Calculated properties

crystal  symmetry  system  method  remark  result
LaY4Au5  -  (110)-oriented slab, about 10 Å thick  HSEsol  -  workfunction 3.3 eV
Ga2BP3  P3m1  -  GLLB-SC  -  orientationally averaged effective hole mass (harmonic average) 0.259 mₑ
B2 IrAl  No. 221  substitutional cobalt impurity at the iridium site, 1 in 16  PET-OMat-S (machine-learned potential)  -  energy of substitution 0.7 eV
MgTa4Rh5  No. 123  neutral missing tantalum atom (site 2 of 2), 40-atom cell, from the pure elements  r²SCAN  -  formation energy E_f 1.8 eV
W2IrRh(100) surface  No. 139  3.9 Å film  BLYP  -  average DOS within approximately ±0.2 eV of the Fermi level 0.973 states/eV per atom
CrRuFeGe  No. 160  neutral missing ruthenium atom, 32-atom cell  PBEsol  doubtful: the moment doesn't fit the electron count, so bands are partly filled on this k-mesh  total spin moment ms of the cell 0.612 Bohr magnetons; largest on-site spin moment 2.003 Bohr magnetons
ordered Sc0.2In0.8N(100) surface  No. 87  14.6 Å film  PBEsol  doubtful: the gap is so narrow that the bands may be crossed or inverted  calculated direct gap Eg,dir 0.661 eV
La4H3F9  No. 8  -  DD-r2SCANH  -  calculated band-gap energy 7.6 eV
Fe3Al2Si3  No. 2  substitutional antimony impurity at the aluminum site (15-fold site), 1 in 8  r²SCAN  doubtful  total spin moment ms of the cell 2 Bohr magnetons; largest on-site spin moment 1.026 Bohr magnetons
CoHfF6  No. 225  neutral missing hafnium atom, 32-atom cell  r²SCAN  -  mean radial shift ⟨Δr⟩ of the defect's first neighbours (negative if inward) 0.290 angstrom; greatest distance moved by any host atom 0.290 angstrom
Pt2NiZn(100) surface  No. 139  3.9 Å film  HSE06  doubtful  workfunction 5.0 eV
CaLaPTe  No. 160  neutral missing lanthanum atom, 28-atom cell  PBEsol  doubtful  total spin moment ms of the cell 0.462 Bohr magnetons
CsMgAgSe2  No. 12  neutral antisite silver on the magnesium sublattice, 30-atom cell  PBEsol+D3(BJ)  -  calculated widest band gap in the vicinity of the Fermi level 1.907 eV; calculated energy of the lowest unoccupied state relative to the highest occupied state 0.000 eV
ordered PbS0.5Te0.5(001) surface  No. 12  14.3 Å film  r²SCAN  -  CBM depth below vacuum 3.4 eV
Zr6Co3RuSn6  No. 174  -  PET-OMat-S (machine-learned potential)  -  volume per atom 20 A^3/atom
Ta5MoN6  No. 174  substitutional phosphorus impurity at the nitrogen site, 5.56% P  r²SCAN  -  average DOS within approximately ±0.4 eV of the Fermi level 0.291 states/eV per atom